formula & case & method & remark & result \\
\hline
polar o-HfO2 co-doped on the cation sublattice with Gd (6.25%) and Nb (6.25%) & fully relaxed at zero stress, one Hf28Gd2Nb2O64 special quasirandom structure, uniform switching path that exchanges the polar and spacer layers & r²SCAN & not checked against measurements; another path to the same state is lower & switching barrier Eb 51.8 meV per formula unit \\
chlorinated monoclinic HfO2(-111) slab with a terminal Cl density of 2.3 nm⁻² and a bridging Cl density of 6.9 nm⁻² & HfCl4 adsorbed, supercell area of 1.31 nm² & optB88-vdW//r2SCAN+rVV10 & not checked against measurements; includes the strain of a crowded layer & ΔE_ads for the molecularly adsorbed state (negative = stable) -0.61 eV \\
a free-standing (101) film of 6 cation layers cut from tetragonal (P42/nmc) HfO2 & indexed on a 3.6 × 3.6 × 5.2 Å cell, bare, doped with 2 Sc for Hf and 1 O vacancy per 45 Å² cell, dopants in the second cation layer & r2SCAN+rVV10 & this method missed its lab check; the doped film is only metastable; includes the doped film's leaving its phase with the dopants in the middle & segregation energy from the film's middle (negative if favorable) 0.08 eV per Sc \\
Cl_Si in C54-TiSi2(131) (Si/Ti termination, site depth 2.8 Å) & shortest axis a, longest axis c & rev-vdW-DF2 & - & height h of Cl above the top atoms of the bare surface -2.80 Å; off-site displacement of Cl 0.03 Å; closest chlorine–titanium contact distance 2.49 Å; closest chlorine–silicon contact distance 2.75 Å; Bader effective charge of Cl -0.81 e; largest atomic displacement in the host lattice 0.39 Å \\
clean Si(111)-2×2 with adatoms & reaction NH3(g) → NH2* + H* (dissociative adsorption; NH2 goes to the Si adatom and H to the Si rest atom) at an adatom and the nearest rest atom (bare Si and bare Si), simulation cell of area 1.54 nm² & rev-vdW-DF2//r2SCAN+rVV10 & not checked against measurements; the surface has already gained unpaired spins & E(pre-reaction complex) − E(surface) − E(gas-phase reactant) -0.77 eV \\
amorphous Si3N4 with 4.3 F and 4.3 NH per nm² & (cyclopentadienyl)tris(dimethylamido)hafnium adsorbed, 1.16 nm² cell & transition-state theory on r2SCAN+rVV10 & not checked against measurements; one patch of a glass that a learned potential made; the adsorbed molecule has a nearly broken bond; the slab has a lower form & log10 of the first-order rate constant for molecular desorption in s⁻¹ at 150 °C 10.9 \\
corundum (alumina) & phosphorus incorporated on the oxygen sublattice, charge 0, spin 1/2, about C2 symmetry, nucleus: O with 4 Al at 1.87 to 1.98 Å, 2.76 Å from the atom with the most spin, mean of 2 alike & HSE & - & isotropic hyperfine parameter a for ¹⁷O -45.0 MHz; anisotropic part b of the ¹⁷O hyperfine interaction (A∥ = a_iso + 2b) -9.00 MHz; electric quadrupole interaction constant eQV_zz/h of O-17 2.08 MHz; EFG asymmetry (Vxx − Vyy)/Vzz 0.52; net spin within the atom's Voronoi cell 0.065 electrons; Ns↑ − Ns↓ in the atom's PAW sphere 0.005 electrons \\
W(110) with 3.5 Cl per nm² on its terrace & etch step *WOCl2 + *Cl → WOCl3(g) (the W is an adatom, and takes Cl from the terrace), 1.13 nm² cell & rev-vdW-DF2//r2SCAN+rVV10 & not checked against measurements; the open-shell product is less sure & E_rxn to the isolated products 5.40 eV \\